First-principles data

Within ωB97M-V//ωB97X-D3(BJ), the gas-phase dissociation BEtCl → BEt + Cl (remark: not checked against measurements) is found to have a 0 K bond dissociation energy of 4.04 eV. the gas-phase dissociation SnMe(OMe) → Sn(OMe) + CH3 was studied in CCSD(T)//ωB97X-D3(BJ) (remark: not checked against measurements), where its 0 K bond dissociation energy equals 2.49 eV.